DFT results

ordered Mg₀.₅Zn₀.₅O (R3̄m), -3% [0001] uniaxial strain, lateral dimensions fixed by PBEsol => εs 14